Calculated properties

orthorhombic Cu3AlO6 (Pmmn, #59) by r²SCAN => average volume per atom 10 Å³ per atom
orthorhombic CsTaS3 (Cmc2_1, #36) by r2SCAN+rVV10 => average volume per atom 28 Å³ per atom
orthorhombic LiSr3Ni2N3 (Cccm, #66) by r²SCAN => average volume per atom 17 Å³ per atom
trigonal Cu2TiTe2 (P-3m1, #164) by HSE06+D3 => average volume per atom 20 Å³ per atom